Simulation summary

r2SCAN meta-GGA run on ThGeSe [I4/mmm] finished: G = 56 GPa, Young's modulus E = 140 GPa
r2SCAN meta-GGA run on Ba2Ca2Cu3HgO8 [P4/mmm] finished: G = 39 GPa, Young's modulus E = 103 GPa
HSE06 hybrid DFT run on Sc2(CN2)3 [R-3c] finished: calculated energy gap = 4.7 eV
r2SCAN meta-GGA run on Ta6Nb5Rh [Immm] finished: total magnetic moment per atom = 0.0 Bohr magnetons per atom
r2SCAN meta-GGA run on CoGeAs [Pmn21] finished: heat of formation = -0.1 eV atom⁻¹
HSE06 hybrid DFT run on Mg2Al2Se4S [P3m1] finished: calculated smallest direct gap = 2.23 eV
r2SCAN+rVV10 run on Cu3SiTe4 [I-42m] finished: bulk modulus B0 = 64 GPa
r2SCAN+U run on Ca2VO4 [P21/c] (remark: the magnetic order is undecided) finished: largest atomic magnetic moment = 0.69 μB, magnetisation μ0M = 0.13 T, energy of the lowest non-ferromagnetic order relative to the ferromagnetic state = 0.0 meV per magnetic atom